Calculated properties

Q: What does r2SCAN+rVV10 give for an isolated sheet of Ge2Sb4SeTe7 (Cm, no. 8) (number of layers: 2)?
A: The mean nearest-neighbour distance is 2.936 Å, the out-of-plane distance between the outermost atoms is 25.04 Å and the average layer-to-layer distance is 14.03 Å.

Task: estimate the DFT (PBE) result for FePd(11-20) surface (R-3m, no. 166) (t_film = 8.2 Å).
Answer: magnetic moment 1.64 μ_B/atom